Within r²SCAN, the point defect Nb_Zr (next to 6 P) in Zr4P3S (R-3m) (1/16 substitution) (remark: doubtful: the cells may differ in a second way, such as a distortion that only some of them made, so their differences needn't come from the stated change) is found to have an a of 3.727 angstrom, a length of lattice vector c of 36.79 angstrom and a relative change in mean atomic volume of -0.595 %.
Within optB86b-vdW, a neutral Ru vacancy (next to 9 Al, 1 Ni and 4 Ru) in Ru2NiAgAl6 (Amm2) (30-atom cell) is found to have a mean density of states in a window of roughly ±0.4 eV centred on E_F of 0.276 states/eV per atom.
TaMnRh6 (P4/mmm) was studied in BEEF-vdW, where its formation energy per atom equals -0.36 eV atom⁻¹.
ZrNiIr (Imma) was studied in mBEEF, where its atomic volume equals 14.9 Å³/atom.